Calculated properties

corundum-type In₂O₃ (R3̄c), (112̄0) face, 5.5 Å film by PBEsol → ionization energy 6.54 eV [measured: In2O3 (Ia-3): ionisation energy 8.15 eV]
AgYS₂ (C2/m), (110) face, 11.5 Å film by TASK → ionization energy 5.52 eV
InAgS₂ (Pmn2₁), (100) face, 4.1 Å film by PBEsol → ionization energy 5.43 eV
Hg₂CdS₃ (Cmc2₁), (100) face, 18.6 Å film by PBEsol → ionization energy 5.62 eV
MgCaSb (I4/mmm), (100) face, 4.4 Å film by HSE06 → ionization energy 3.60 eV
ordered InP₀.₇₅Sb₀.₂₅ (R3m), (112̄0) face, 4.3 Å film by PBEsol → ionization energy 5.24 eV
AlGaSe₃, tin substitutional on gallium in a sheet, 1 in 6 by PBEsol → ionization energy 5.59 eV
AgBaI₃ (C2/m), (001) face, 10.2 Å film by PBEsol → ionization energy 5.57 eV
Ra2CaSeO6 (Fm-3m), (110) surface, 11.7 Å film by PBEsol → ionization energy 4.99 eV
LaBrI₂ (P2₁/m), (001) face, 7.5 Å film by SOGGA → ionization energy 6.41 eV
YKFr₂Br₆ (Fm3̄m), (110) face, 12.4 Å film by PBEsol → ionization energy 6.26 eV
ordered W₀.₅Mo₀.₅S₂, neutral antisite sulfur on the molybdenum sublattice in a sheet, 24-atom cell by rSCAN → ionization energy 5.48 eV
CsPSSe₂ (Immm), (110) face, 17.0 Å film by HSE06 → ionization energy 5.50 eV
Sn3GeO8 (Immm), (010) surface, 9.9 Å film by TASK → ionization energy 7.36 eV
Hg₃SnSe₄ (Pmn2₁), (110) face, 11.4 Å film by SCAN+rVV10 → ionization energy 4.89 eV
AcNaPo₂ (R3̄m), (112̄0) face, 12.0 Å film by HSE06 → ionization energy 4.49 eV